Q: What does r2SCAN give for Sr5Ga6O14 in Cmc2_1?
A: The ΔHf is -2.56 eV per atom.

Task: estimate the r2SCAN result for CaIrO3-type magnesium metagermanate.
Answer: ΔHf -2.21 eV per atom
Measurements on MgGeO3 (phase not stated) find a formation enthalpy of -1208.3 kJ/mol (298 K).

Q: What does BEEF-vdW give for Ca2Pd12AgTl in Cmme?
A: The ΔHf is -0.31 eV per atom.

Task: estimate the r2SCAN result for Pt4Al3Ge4 in R-3m.
Answer: ΔHf -0.64 eV per atom

Task: estimate the r2SCAN+rVV10 result for LaInSeS2 in Pnma.
Answer: ΔHf -1.58 eV per atom

Task: estimate the r2SCAN result for ScHfCuAl3 in R-3m.
Answer: ΔHf -0.51 eV per atom

Task: estimate the r2SCAN+U result for LiCa7Fe8Te8O48 in P1.
Answer: ΔHf -1.75 eV per atom

Task: estimate the r2SCAN result for OsGe in P2_13.
Answer: ΔHf 0.12 eV per atom

Q: What does r2SCAN+rVV10 give for As4TeSe5 in Cm?
A: The ΔHf is -0.10 eV per atom.

Task: estimate the r2SCAN+rVV10 result for Ba3In2Ge2Br2 in P6_3/mmc.
Answer: ΔHf -1.21 eV per atom

Q: What does r2SCAN give for Cd2SnGeP4 in I-4?
A: The ΔHf is -0.17 eV per atom.

Q: What does r2SCAN give for Ru4Zn2Si3 in I4/mmm?
A: The ΔHf is -0.49 eV per atom.

Task: estimate the r2SCAN result for NiZr2Te4 in C2/m (no spin).
Answer: ΔHf -0.90 eV per atom

Q: What does HSEsol give for ZnHfN2 in P3m1?
A: The ΔHf is -1.16 eV per atom.

Task: estimate the r2SCAN result for InGaN2 in Pmc2_1.
Answer: ΔHf -0.34 eV per atom

Task: estimate the r2SCAN+rVV10 result for KLaGeO4 in Pnma.
Answer: ΔHf -2.66 eV per atom

Q: What does r2SCAN0 give for CsAg7Bi8F32 in Cm?
A: The ΔHf is -2.22 eV per atom.

Q: What does LDA give for ScHf5Pd16Si7 in I4mm?
A: The ΔHf is -0.89 eV per atom.

Q: What does r2SCAN+rVV10 give for defect chalcopyrite mercury thiogallate in I-4?
A: The ΔHf is -0.68 eV per atom.

Task: estimate the r2SCAN result for Mo7MnGe8Si8 in I4mm.
Answer: ΔHf -0.22 eV per atom

Task: estimate the r2SCAN result for Pr2IrAg in P4/mmm.
Answer: ΔHf -0.45 eV per atom

Task: estimate the r2SCAN result for Y2Ti2Si2O11 in P2_1/c.
Answer: ΔHf -3.35 eV per atom

Q: What does HSE06+D3 give for YBiO4 in P4/nbm?
A: The ΔHf is -2.12 eV per atom.

Q: What does r2SCAN+rVV10 give for Na7O3(OH) in R3m?
A: The ΔHf is -1.36 eV per atom.